Computed values

r²SCAN predicts that CoNi2Ir (space group P4/mmm) (remark: doubtful: the cell and its end members may not have kept one structure) has a CoIr3–CoNi3 mixing energy (Pm-3m endmembers as reference) of -62.50 meV atom⁻¹.
r²SCAN gives Co2IrNi5 (space group #139) (remark: doubtful: the cell and its end members may not have kept one structure) a CoIr3–CoNi3 mixing energy (Pm-3m endmembers as reference) of -42.09 meV atom⁻¹.